Crystal & Symmetry & System & Method & Computed band gap [eV] \\
\hline
ordered Sc$_{2}$Cd$_{0.5}$Zn$_{0.5}$Cu & R$\bar{3}$m, rhombohedral & +0.75% (0001) biaxial strain & LDA & 0.00 \\
In$_{4}$GaP$_{4}$Bi & R3m, rhombohedral & - & BEEF-vdW & 0.00 \\
GeSi8C3 & P3m1 & - & PBEsol & 0.00 \\
MgHfTiO$_{5}$ & Cmc2$_{1}$, orthorhombic & - & HSE06 & 4.93 \\
Ag$_{2}$CuF$_{4}$ & Cmce, orthorhombic & +1% (001) biaxial strain, out-of-plane dimension fixed & RS-DDH & 3.55 \\
SrBiCuS2Se & Cmcm & on the lattice of SrYCuS2Se & HSE06 & 2.41 \\
CI3F3Si & C2/m & at 1.5 GPa & DD-RSH-CAM & 5.15 \\
PbBeSTe & R3m, rhombohedral & pressure: 0.5 GPa & HSE06 & 0.00 \\